Simulation summary

LiCu5I6 (P3m1)
functional: r²SCAN+rVV10
calculated direct band gap with SOC: 2.00 eV

Pb2CdUO6 (P21/c)
functional: r²SCAN
calculated direct band gap with SOC: 1.70 eV

PtP2Br8 (C2/m)
functional: r²SCAN+rVV10
calculated direct band gap with SOC: 1.40 eV

SrLaAgTe3 (Pnma)
functional: r²SCAN+rVV10
calculated direct band gap with SOC: 1.15 eV

Ac3AuO6 (P2/m)
functional: r²SCAN
calculated direct band gap with SOC: 2.14 eV

ScNbCo2Bi2 (Pmn21)
functional: r²SCAN
calculated direct band gap with SOC: 0.91 eV

SrThBr6 (C2/m)
functional: r²SCAN+rVV10
calculated direct band gap with SOC: 4.18 eV

AgBiO2 (P63/mmc)
functional: r²SCAN
calculated direct band gap with SOC: 1.76 eV

Rb2NaAcCl6 (P21/c)
functional: r²SCAN+rVV10
calculated direct band gap with SOC: 6.03 eV

LiBaSbCl6 (P312)
functional: r²SCAN+rVV10
calculated direct band gap with SOC: 3.31 eV

RbPt2S3 (P-3m1)
functional: r²SCAN+rVV10
calculated direct band gap with SOC: 1.44 eV

C11H8Br3O7Re (P-1)
functional: r²SCAN+rVV10
calculated direct band gap with SOC: 2.04 eV

In2H2Te2SO11 (C2/c)
functional: r²SCAN+rVV10
calculated direct band gap with SOC: 4.22 eV

Rb3AcTa2O8 (P-3m1)
functional: r²SCAN
calculated direct band gap with SOC: 4.66 eV

Zr2OsPtSb2 (I-42d)
functional: r²SCAN
calculated direct band gap with SOC: 1.47 eV

Y4O4Te3 (Amm2)
functional: r²SCAN
calculated direct band gap with SOC: 0.78 eV